DFT results

According to RPBE//rev-vdW-DF2, HCO adsorbed on the Mo(110) surface precovered with 10.7 × 10^14 F atoms/cm² (1.12 nm² cell) (remark: the same calculation in rev-vdW-DF2 missed its lab check on clean surfaces; the layer rearranges into a higher form than its reference, and a lower one may exist; the layer has a lower arrangement that the search missed) has an energy of formation from CH<sub>4</sub>(g), H<sub>2</sub>O(g) and H<sub>2</sub>(g) of 1.15 eV and a change in E<sub>ads</sub> with respect to the pristine surface (positive = less strongly bound) of 0.19 eV.
According to optB88-vdW//rev-vdW-DF2, cyclo[CCHCHCHCH] adsorbed on Ru(10-15) (remark: the same calculation in rev-vdW-DF2 missed its lab check) has a ΔE<sub>form</sub> (ref. CH<sub>4</sub>(g) and H<sub>2</sub>(g)) of 3.82 eV.
According to HSE06, the O-site F dopant in a-InGaZnO<sub>4</sub> (at an O site originally bonded to Ga at 1.81 Å, Zn at 2.00 Å, In at 2.10 Å, Fermi level at the conduction band minimum, against ½F2 and ½O2) (remark: a learned potential made the glass; not checked against measurements; one site in one model; includes a lasting rearrangement of the glass) has a formation energy in charge state -1 of 0.79 eV.